| Crystal | Symmetry | System | Theory | Remark | Planar fault energy [mJ/m²] |
|---|---|---|---|---|---|
| AlAs | F-43m | shifted antiphase boundary on (110), after sliding sideways from the ideal structure | PBEsol on r2SCAN geometries | not checked against measurements | 585 |